DFT results

GaTi₂N (No. 194) by r2SCAN meta-GGA -> incompressibility 172 GPa; vs experiment: bulk modulus = 189 GPa (hexagonal, fit to compression data up to about 50 GPa)
Pd6Ag3Ge (C2/m) by r2SCAN meta-GGA -> principal plasma energy ratio ħω_p,mid/ħω_p,max 0.92, flat-surface solar absorptance 36 %, daylight transmittance at a film thickness of 10 nm 28 %, −ε1/ε2 at 633 nm 0.39, R(633 nm) 60 %, reflectivity difference ΔR between polarisations at λ = 633 nm 5 points
Sc₃AsTe₂ (No. 12), (131) surface by DFT (PBEsol) -> electron work function 3.56 eV
MgSnB₂O₆ (No. 148) by HSE06 hybrid DFT -> theoretical Eg (direct) 6.00 eV, D_calc 4.51 g/cm³, signed distance to the hull of all other phases (positive above) -6 meV/atom
AlY₃Se₆ (No. 36), (131) surface by r2SCAN+rVV10 -> surface energy per unit area 0.73 J m⁻²
Hf3ZrO8 (P2), (010) surface by r2SCAN meta-GGA -> surface energy per unit area 1.45 J m⁻²
Gd₂CN₃Br (No. 65) by r2SCAN meta-GGA -> formation energy -1.46 eV/atom
trirutile WCr₂O₆ by r2SCAN meta-GGA -> D_calc 6.85 g/cm³, signed distance to the hull of all other phases (positive above) -14 meV/atom, cohesive energy per atom 5.95 eV/atom; vs experiment: density = 6680 kg/m³